TiVCr2N4 (Pmm2, No. 25) by PBEsol (remark: doubtful) -> net spin moment 0.41 μB per atom
Sc6MnZnN2 (R32, No. 155) by AM05 -> net spin moment 0.39 μB per atom
Cs2MoF5 (P4/mmm, No. 123) by PBEsol -> net spin moment 0.00 μB per atom
MnNiV2O7 (C2, No. 5), -4.5% uniaxial strain along [001] by TASK (remark: not the ground state) -> net spin moment 0.64 μB per atom
Co3Pd2Pt3 (P3m1, No. 156) by r2SCAN -> net spin moment 0.97 μB per atom
Ni6ZnGe (P-6m2, No. 187) by v2-sregTM -> net spin moment 0.19 μB per atom
CrPt2In (P4/mmm, No. 123), -1.2% biaxial strain in the (001) plane by r2SCAN+SOC -> net spin moment 0.00 μB per atom
Co10FeCu (Cm, No. 8) by PBEsol -> net spin moment 1.50 μB per atom
CuFeBr2I2 (P1), +2% biaxial strain in the (010) plane, other dimensions held by r2SCAN+rVV10 -> net spin moment 0.00 μB per atom
Fe2Pd12ZnHg (I4/mmm), spins alternating (101) planes by SOGGA11 -> net spin moment 0.00 μB per atom
Fe7Ga (I4/mmm, No. 139), on the lattice of Fe7Sn by TPSS -> net spin moment 2.15 μB per atom
Cr2MoAu12 (I4/m, No. 87) by MVS -> net spin moment 0.69 μB per atom
KMnF3 (I4/mcm), -3% uniaxial strain along [001] by HSE06 (remark: not the ground state) -> net spin moment 1.00 μB per atom
NiPt (Pmma, No. 51) by PBEsol+SOC -> net spin moment 0.48 μB per atom; vs experiment: NiPt (disordered, Fm-3m): saturation moment per atom 0.25 μB (disordered, vibrating sample magnetometer)
W2CrTe4Se2 (P3m1, No. 156), spins alternating (0001) planes by BEEF-vdW -> net spin moment 0.00 μB per atom
LuCo2Ni (P4/mmm, No. 123) by mTASK -> net spin moment 0.66 μB per atom
NbMoCo6 (P4/mmm, No. 123) by OFR2 -> net spin moment 0.51 μB per atom
sodium ferrate(V) (I4/mmm, No. 139) by r2SCAN (remark: not the ground state) -> net spin moment 0.62 μB per atom
VFe2C (Pna21, No. 33), -2.25% uniaxial strain along [100], other dimensions held by PBEsol -> net spin moment 0.25 μB per atom
L12 VPd3, +1% biaxial strain in the (001) plane by r2SCAN -> net spin moment 0.35 μB per atom
RhPd3 (Pmmm) by HSE06 (remark: doubtful) -> net spin moment 0.73 μB per atom
MnFeHfGa2 (I-4m2, No. 119) by PBEsol -> net spin moment 0.79 μB per atom
Ba2MnO3 (P-3m1, No. 164), at 4 GPa by optB86b-vdW -> net spin moment 0.83 μB per atom
calcium-ferrite-type CaV2O4 by MS-PBEl -> net spin moment 0.57 μB per atom
RbMnSb (P4/nmm, No. 129) by LDA (remark: not the ground state) -> net spin moment 1.32 μB per atom
Zr2V2SSe7 (P3m1) by r2SCAN+D3(BJ) -> net spin moment 0.17 μB per atom
FeCo4Ga3 (R-3m, No. 166), -1% biaxial strain in the (0001) plane by r2SCAN -> net spin moment 0.76 μB per atom
HfZrVTe6 (R3) by optB88-vdW -> net spin moment 0.18 μB per atom
Sc2FeVO6 (R3), -1.6% biaxial strain in the (0001) plane by HSE06 -> net spin moment 0.70 μB per atom
Co2GaGe (Fm-3m, No. 225) by rSCAN -> net spin moment 0.35 μB per atom
PuOs2Ge2 (I4/mmm, No. 139) by LDA -> net spin moment 1.00 μB per atom
KFe4F13 (I-4, No. 82) by PBE+U -> net spin moment 0.00 μB per atom